Q: What does MS2 give for 211 MAX phase Nb2AlC?
A: The density of states within about 0.4 eV of the Fermi energy is 0.350 states/eV per atom.

Q: What does PBEsol give for a neutral Ge vacancy in Pt2GeSi (Pmma) (32-atom cell)?
A: The density of states within about 0.4 eV of the Fermi energy is 0.202 states/eV per atom.

Q: What does r2SCAN give for HfTiVN3 (P3m1)?
A: The density of states within about 0.4 eV of the Fermi energy is 0.499 states/eV per atom.

Task: estimate the LDA result for TiMo3N4 (P-6m2).
Answer: density of states within about 0.4 eV of the Fermi energy 0.441 states/eV per atom

Q: What does r2SCAN give for Ti2NbCN2 (P3m1)?
A: The density of states within about 0.4 eV of the Fermi energy is 0.387 states/eV per atom.

Task: estimate the LDA result for Mg14MoGa (Amm2).
Answer: density of states within about 0.4 eV of the Fermi energy 0.501 states/eV per atom

Task: estimate the r2SCAN+SOC result for Pt3Zn3Al2 (Pm).
Answer: density of states within about 0.4 eV of the Fermi energy 0.281 states/eV per atom

Q: What does r2SCAN give for titanium nitride?
A: The density of states within about 0.4 eV of the Fermi energy is 0.407 states/eV per atom.

Task: estimate the PBE result for CoAgGe2 (Pmc21).
Answer: density of states within about 0.4 eV of the Fermi energy 0.449 states/eV per atom

Task: estimate the LDA result for V3Sb2 (R-3m).
Answer: density of states within about 0.4 eV of the Fermi energy 0.778 states/eV per atom

Q: What does r2SCAN give for a neutral N interstitial in CuCr2Se4 (Fd-3m) (28-atom cell)?
A: The density of states within about 0.4 eV of the Fermi energy is 0.264 states/eV per atom, the degree of spin polarisation around E_F is 53.79 %, the total magnetic moment per cell is 19.53 Bohr magnetons and the maximum spin magnetic moment on a single atom is 2.730 Bohr magnetons.

Task: estimate the PBEsol result for HfZrTi2Si4 (P-1).
Answer: density of states within about 0.4 eV of the Fermi energy 0.359 states/eV per atom

Task: estimate the LDA result for Bi substituting for W in WVS2Se2 (P3m1) (1 in 4).
Answer: density of states within about 0.4 eV of the Fermi energy 0.563 states/eV per atom, degree of spin polarisation around E_F -9.96 %, total magnetic moment per cell 1.909 Bohr magnetons and maximum spin magnetic moment on a single atom 0.493 Bohr magnetons

Task: estimate the LDA result for NiCuAl3 (P3m1).
Answer: density of states within about 0.4 eV of the Fermi energy 0.198 states/eV per atom

Q: What does PBEsol give for palladium silicide (P31m)?
A: The density of states within about 0.4 eV of the Fermi energy is 0.198 states/eV per atom.

Task: estimate the GFN1-xTB (tight binding) result for a neutral Ga interstitial (Ga_i) in lacunar spinel GaNb4Se8 (supercell of 26 atoms).
Answer: density of states within about 0.4 eV of the Fermi energy 0.854 states/eV per atom